Computed values

GW (G0W0 from r²SCAN) run on CsBiO2 (space group C2/c), Pb substituting for Bi, 1 in 8 finished: calculated largest eigenvalue gap in the neighborhood of the Fermi level = 1.871 eV, calculated occupied-unoccupied gap = 1.802 eV
HSE06 hybrid DFT run on GeSi11 (space group C222) finished: calculated largest eigenvalue gap in the neighborhood of the Fermi level = 1.155 eV, calculated occupied-unoccupied gap = 1.155 eV
r²SCAN+SOC run on Cd3Zn3S4Se2 (space group C2, no. 5), (100) surface plane, d_slab = 6.0 Å finished: calculated band gap = 2.37 eV
SevenNet-0 (machine-learned potential) run on Rb2PdO2 (space group Immm), (010) surface, 9.2 Å film finished: γ_surf = 0.63 J m⁻²